DFT results

Within r2SCAN on HSE06 geometries, Ru_C in cubic diamond (carbon) (charge -1, spin 1/2, about C3v symmetry, nucleus: Ru with 12 C at 1.81 to 2.58 Å, part of the defect and with the most spin) is found to have a net unpaired spin inside the atomic Voronoi polyhedron of 0.264 electrons. the surface reaction CH3CH2OH(ads) → CH3CH2O(ads) + H(ads) on Cp-covered Mo(110) (2.3 Cp nm⁻²) (1.75 nm² cell) was studied in rev-vdW-DF2, where its O–H distance in the transition state, breaking bond equals 1.17 Å, its imaginary frequency of the transition state (magnitude, rigid slab) equals 962 cm⁻¹, its Q_ads^TS (Bader, net) equals -0.37 e and its ΔZPE‡ (forward) equals -0.16 eV. An O atom (bonded to 2 In and 2 Zn; 3.83 Å from the defect) at interstitial H (charge +1; as a hydroxyl; nearest metals Zn at 2.2 Å, Zn at 2.4 Å, Zn at 2.4 Å, Zn at 2.7 Å and In at 2.7 Å) in In-Zn-O in the amorphous phase (In:Zn at. ratio 1:5) was studied in r²SCAN (remark: such values missed their lab check; a learned potential made the glass; includes a lasting rearrangement of the glass), where its ¹⁷O quadrupolar coupling constant C_Q equals -2.94 MHz and its EFG asymmetry parameter η equals 0.32. Within r2SCAN with semicore states, an O atom (bonded to 2 In and 2 Ga at 1.96 to 2.42 Å) in In-Ga-O in the amorphous phase (In:Ga at. ratio 1:2) (defect-free, quenched sample 8) (remark: such values missed their lab check; a learned potential made the glass) is found to have a ¹⁷O quadrupolar coupling constant C_Q of 2.97 MHz. Within r2SCAN+rVV10 on rev-vdW-DF2 geometries, an ordered monolayer of the amine C12H27N (R-NH2 → RNH2*, R = dodecyl) on uncovered (0001) surface of the hexagonal phase of La2O3 (3.74 molecules per nm², 2 per cell) (remark: not checked against measurements) is found to have a reaction energy per molecule relative to the uncoated surface and gas-phase molecules (negative = favorable) of -1.72 eV. Within r2SCAN on r2SCAN+rVV10 geometries, HfS2 (P-3m1) with 5.56% of the S sites occupied by As (1.7×10²¹ cm⁻³) (bulk layered crystal, periodic array of neutral dopants, at the undoped r2SCAN+rVV10 lattice, no spin-orbit coupling) (remark: not checked against measurements) is found to have a calculated bandgap of the undoped material of 1.388 eV. Within RPBE + transition-state theory with a kT/h prefactor, a normal Hf-O bond at the orthorhombic HfO2(100)/amorphous SiO2 interface (0.6 Å into the orthorhombic HfO2 from interface 1, total charge 0, reaction: Hf-O + HF → Hf-F + H-O) (remark: one path at one site in one model; not checked against measurements) is found to have a base-10 logarithm of the zero-point-corrected forward rate in s⁻¹ at 125 °C of 5.3, a base-10 logarithm of the zero-point-corrected forward rate in s⁻¹ at 400 °C of 8.7, a log10(k_rev/s⁻¹) with zero-point energy correction at 125 °C of 9.4 and a log10(k_rev/s⁻¹) with zero-point energy correction at 400 °C of 11.1. A Ga atom (bonded to 4 O; 2.98 Å from the defect) at an O vacancy holding one H (charge +1; as H on metal; the missing O was bonded to 1 In, 2 Ga and 1 Zn; nearest metals Ga at 2.0 Å, Zn at 2.1 Å, In at 2.3 Å, Ga at 2.4 Å and Ga at 3.4 Å) in In-Ga-Zn oxide (amorphous, 2:3:1 metal atomic ratio) was studied in r²SCAN (remark: such values missed their lab check; a learned potential made the glass; includes a lasting rearrangement of the glass), where its ⁷¹Ga C_Q equals -12.0 MHz and its EFG asymmetry parameter η equals 0.41. Within RPBE, a Si dangling bond (backed by two O and one Si) near the interface of SiO2 on Si(111) (1.4 Å into the amorphous SiO2 from interface 1, total charge 0, reaction: Si-H + HF → Si-F + H2) (remark: one path at one site in one model; the products have a lower arrangement; not checked against measurements) is found to have an E_FS relative to isolated neutral passivated site + HF(g) of -0.46 eV. The recoil ejection of SiBr from the surface of Si(111), with one H on each top Si atom, then modified (H replaced by Br: 2.6 per nm²) (kick along the outward normal to the group SiBr as a whole, which has 3 Si-Si bonds to the surface and whose Si lies 2.25 Å below the highest atom, 1.15 nm² cell at 0 K) was studied in r2SCAN molecular dynamics (remark: not checked against measurements), where its outward translational energy of desorbed SiBr (estimated, 19.78 eV recoil) equals 9.77 eV and its outward translational energy of desorbed SiBr (estimated, 22.07 eV recoil) equals 12.85 eV. The etch step (*GeH)(*Si)2SiH + Cl2(g) → (*Si)2SiHCl + *GeHCl (Cl2 breaking the Si-Ge dimer bond) on hydrogen-passivated Si0.5Ge0.5(100)-2×1 surface with a single H bonded to every dimer atom (at the Si that starts bonded to H at 1.49, Si at 2.35, Si at 2.36 and Ge at 2.46 Å, whose 2.46 Å bond breaks, 1.22 nm² cell) was studied in HSE06-D3(BJ)//r2SCAN+rVV10 with a ωB97M-V cluster correction (remark: r2SCAN+rVV10 missed its lab check on barriers; a lower path may exist; for an etchant aimed at that atom, though a free one may go elsewhere; one random arrangement of the alloy; the molecule's second half may instead land elsewhere or escape), where its reverse activation barrier equals 4.00 eV. F on C's site next to Sc on Si's site in 4H-SiC (P63mc) (4H polytype, charge -1, spin 1/2, on the hexagonal site of Si and the quasi-cubic site of C, about Cs symmetry, nucleus: Si with 4 C at 1.88 to 1.90 Å, 5.18 Å from the atom with the most spin, mean of 2 alike) was studied in r2SCAN on HSE06 geometries, where its net unpaired spin inside the atomic Voronoi polyhedron equals 0.021 electrons. 4-atom Bi nucleus on a substrate-free MoS2 monolayer with one S vacancy for every 16 top S sites (lowest form found, unreacted with the surface) was studied in r2SCAN+rVV10 in VASP (remark: this method missed its lab check), where its per-atom atomization energy of the supported cluster, to free atoms and the bare surface equals 2.26 eV. A surface Hf atom (bonded to 4 O, and to 3 F of the adsorbate; 0.8 Å below the adsorbate-free surface's top heavy atom) beside reacted MoF6 (split into F4Mo (on Hf and O) and 2 × F (on Hf)) on clean m-HfO2(001) (coverage 0.95 per nm²) was studied in PBEsol ΔSCF on r2SCAN+rVV10 geometries (remark: its lab check passed, but had no case like this; the surface is metastable, as it has a lower form; other products may be lower; less sure for a transition metal in a compound), where its Hf 4f7/2 CLS relative to the substrate component equals 0.30 eV. An ordered monolayer of the amine C4H11N (R-NH2 → RNH2*, R = butyl) on bare Ni(111) substrate was studied in BEEF-vdW on rev-vdW-DF2 geometries (remark: this kind of calculation missed its lab check), where its SAM packing density with the lowest energy per adsorbate (3.85 vs 4.81 vs 5.5) equals 3.85 molecules/nm². Within r2SCAN ΔSCF on r2SCAN+rVV10 geometries, a Cl atom (bonded to Nb, and to Al of the surface; one of 3 alike) of intact adsorbed NbCl5 on clean (0001)-oriented α-Al2O3 surface (coverage 0.73 per nm²) (remark: not checked against measurements; at best metastable, as a reacted form is lower) is found to have a Cl 2p3/2 core-electron binding-energy shift relative to molecular NbCl5 in the gas phase, Cl bound to Nb, mean over 5 atoms of -1.19 eV, a Cl 2p3/2 CLS, initial-state component, relative to Cl bonded to Nb in NbCl5(g), 5-atom mean of -0.51 eV and a ΔBE_final(Cl 2p3/2) vs. Cl bonded to Nb in gas-phase NbCl5, averaged over 5 atoms of this kind of -0.68 eV. a single Pb adatom on Au(111) was studied in PBEsol (remark: the same calculation in r2SCAN+rVV10 missed its lab check on barriers), where its lowest hopping diffusion barrier equals 0.105 eV. Within LDA, (Sb + Li)-doped rutile TiO2 (16-f.u. cell, Ti sites substituted with 3 Sb and 1 Li) (lowest arrangement found, stress-free, space group C2, the ideal rutile cell's axes a ≤ b) (remark: not checked against measurements; the rutile cell can't hold a distortion that may lower it; undoped rutile TiO2 comes out much too soft; includes local shifts around the defects) is found to have an average a-axis polar displacement of titanium atoms of 0.000 Å, an average b-axis polar displacement of titanium atoms of 0.000 Å, an average polar displacement of Ti along c of 0.005 Å and a P_ion (formal charges) of 0.7 μC/cm2. Within r2SCAN+rVV10//rev-vdW-DF2, the reaction TiCpCl3* + H* → TiCl3* + CpH* on Si-terminated C54-TiSi2(111) precovered with 13.9 H per nm² (1.36 nm² cell) (remark: the same calculation in rev-vdW-DF2 missed its lab check on clean surfaces' barriers; the surface itself rearranges; the barrier may be too high, as the path starts above the reactants' lowest state; the layer rearranges into a higher form than its reference, and a lower one may exist; may include a further rebuilding of the surface; only an estimate, as no saddle converged; further bonds break past the saddle) is found to have an activation energy E_a (reference: reactants adsorbed separately) of 4.15 eV. a 6-atom Nb cluster on Al(111) (lowest form found, unreacted with the surface) was studied in RPBE (remark: the same calculation in r2SCAN+rVV10 missed its lab check; a larger cell may hold a lower, longer shape; rests on an intact structure that is metastable against reacting with the surface), where its average adatom–adatom binding energy per atom of the cluster, isolated-adatom reference (positive = attractive) equals 1.50 eV, its E_detach (one atom to an isolated adatom) equals 1.73 eV, its excess energy per atom relative to the bulk metal equals 1.28 eV, its per-atom atomization energy of the supported cluster, to free atoms and the bare surface equals 5.10 eV and its fragmentation energy into adsorbed clusters of 3 and 3 atoms equals 0.70 eV. an As DB (AsGaIn back-bonded) near Al2O3/In0.5Ga0.5As(001) with As termination (1.3 Å into the In0.5Ga0.5As from interface 1, the upper As-terminated (001) face of In0.5Ga0.5As against Al2O3, total charge 0, reaction: among the atoms of As• + HCl, a step that breaks Al-O and Cl-H and forms As-H, Al-Cl, O-Al, O-Al, Al-O and Al-Cl) was studied in HISS (remark: one path at one site in one model; may include a change elsewhere in the stack; not checked against measurements), where its reaction energy equals -2.15 eV. Within r2SCAN with semicore states, a Zn atom (bonded to 3 O at 1.85 to 1.93 Å) in Ga-Zn-O in the amorphous phase (Ga:Zn at. ratio 2:1) (defect-free, quenched sample 8) (remark: such values missed their lab check; a learned potential made the glass) is found to have a C_Q(⁶⁷Zn) of 49.2 MHz. Within PBE0-D3(BJ)//ωB97X-D3(BJ), the gas-phase dissociative electron attachment e⁻ + BMe2(CH2Ph) → BMe(CH2Ph) + CH3⁻ (remark: not checked against measurements) is found to have an E_th (thermochemical, 0 K) of 4.39 eV. An O atom (bonded to 2 Hf at 1.94 to 1.97 Å with an angle of 118°; 2.9 Å from the defect's centre; 6.2 Å into the amorphous HfO2 from the interface) at an O vacancy (charge 0; 5.5 Å into the amorphous HfO2 from the interface) in a stack of amorphous HfO2 on amorphous In3GaZn2O8 was studied in HSE06 (remark: one small model of the interface), where its q_IAO(O) in the ground state equals -0.71 e.